First-principles data

We ran DFT (r2SCAN) on recoil-free γ-ray resonance absorption by iridium-193 in Sc2Ir5SiB2 (P4/mbm) and found that its average Mössbauer isomer shift (IS) referenced to iridium metal is -0.08 mm/s. We ran DFT (r2SCAN) on Mg2Pd5Bi (I4/mmm) and found that its mean atomic volume is 16 Å^3/atom. When AgZrF6 (P-1) is calculated with DFT (r2SCAN), the energy offset ΔE to the next same-spin valence band is 0.32 eV. We ran DFT (r2SCAN) on TaNbW (Fmm2) and found that its unscreened Drude plasma energy is 7.61 eV, its lowest bare plasma energy over all polarisations is 7.24 eV, its energy of the lowest-lying plasmon is 23.22 eV, its quasi-static Q_LSPR (−ε_1/ε_2) at 633 nm is 0.08, its solar absorptance of an opaque sample is 34 % and its visible light transmission (VLT) through a 10 nm film is 22 %. When MgRu4Si3 (P4/mmm) is calculated with DFT (r2SCAN), the electronic DOS at the Fermi energy is 0.41 per eV per atom. When La2GaGe (Amm2) is calculated with DFT (r2SCAN), the C44 is 32.9 GPa, the C55 is 31.8 GPa and the C66 is 63.8 GPa. We ran r2SCAN+U on Ag2CoScF7 (Imma) and found that its electron effective mass m_e* along the a direction is 0.60 mₑ, its effective mass of electrons along the crystallographic b axis is 0.62 mₑ and its electron effective mass along c is 0.62 mₑ. We ran DFT (r2SCAN) on CaPaWO6 (P-31c) and found that its hole eff. mass (ab plane) is 7.4 mₑ. We ran r2SCAN+rVV10 on RbSnBrCl2 (P21/m) and found that its ΔH_f is -1.6 eV atom⁻¹. We ran DFT (r2SCAN) on ScGa2Al6 (C2/m) and found that its mean atomic volume is 17 Å^3/atom. When Sr2PtGa (R3m) is calculated with r2SCAN+rVV10, the Pt 5d orbital occupancy per atom is 9.2, the barycentre of the filled part of the Pt 5d band referenced to the Fermi energy is -3.33 eV, the Ga 4s orbital occupancy per atom is 1.5, the barycentre of the filled part of the Ga 4s band referenced to the Fermi energy is -6.41 eV, the Ga 4p orbital occupancy per atom is 2.7 and the barycentre of the filled part of the Ga 4p band referenced to the Fermi energy is -2.49 eV. We ran r2SCAN+U on manganostibite (Mn7SbO8(AsO4)) and found that its conduction-band density-of-states effective mass is 0.28 mₑ, its effective conduction band density of states (300 K) is 3.6e+18 cm^-3, its energy offset of the next same-spin conduction band is 1.63 eV, its E_CBM(opposite spin) − E_CBM is 0.04 eV, its effective mass (holes) is 11 mₑ and its hole density-of-states effective mass is 7.4 mₑ.